tBuOH adsorbed on a free monolayer of MoS2, intact molecule, surface coverage 0.72 nm^-2 by rev-vdW-DF2//r2SCAN+rVV10 (remark: not checked against measurements) => adsorption energy, negative when adsorption is favourable -0.33 eV
gas-phase reaction W(NtBu)2(NMe2)2 + SiH4 → W(NtBu)2H(NMe2) + SiH3(NMe2) by ωB97M(2)//PBE0-D3(BJ) (remark: not checked against measurements; a lower saddle may have been missed) => one-step enthalpic barrier at 298 K, measured from the isolated reactants 44.9 kJ mol⁻¹